r²SCAN on HSE06 geometries run on wurtzite AlN in P63mc, Hf on Al's site next to a vacancy of N, charge -1, spin 1/2, about C1 symmetry, nucleus: Al with 3 N at 1.93 to 1.96 Å, 2.84 Å from the atom with the most spin finished: aluminum-27 nuclear quadrupole coupling eQV_zz/h = -5.76 MHz, site spin magnetisation (Voronoi-cell integration) = 0.147 electrons